Simulation summary

crystal	symmetry	system	method	remark	ionization potential [eV]
wurtzite AlP(10-10) surface	-	16.7 Å film	PBEsol	-	5.6
Cd3Hg3S3TeSe2(10-10) surface	P31m	19.3 Å film	PBEsol	-	5.4
Sc2SeTeS	-	freestanding sheet	PBE	doubtful	5.7
AlScGaN3	I4mm	(110) surface, 8.6 Å film	PBEsol	-	4.2
Mg3SSeTe(11-20) surface	P3m1	10.6 Å film	HSE06@PBE	-	6.0
PbCdS2(100) surface	Pmn2_1	3.9 Å film	LDA	-	5.5
In2WO6	P42/mnm	(001) surface, 14.5 Å film	WC	-	4.6
ordered SnS0.5Se1.5	P2_1/m	freestanding sheet, 1 layer	PBE+D3(BJ)	-	6.0